PBEsol on HSE06 geometries run on α-Al2O3, Ge_{Al}, charge -2, spin 1/2, about C3 symmetry, nucleus: Al with 6 O at 1.86 to 1.97 Å, 3.21 Å from the atom with the most spin (remark: this charge is never the stable one; the isotropic part lacks core polarization) finished: isotropic hyperfine parameter a for ²⁷Al = -3.14 MHz, ²⁷Al dipolar hyperfine coupling b (A∥ = a_iso + 2b) = 0.56 MHz
HSE06 hybrid DFT run on w-AlN, Al_{i}, charge 0, spin 1/2, about Cs symmetry, nucleus: Al with 4 N at 1.87 to 1.91 Å, 2.83 Å from the atom with the most spin (remark: the isotropic part lacks core polarization) finished: isotropic hyperfine parameter a for ²⁷Al = 18.1 MHz, ²⁷Al dipolar hyperfine coupling b (A∥ = a_iso + 2b) = 1.08 MHz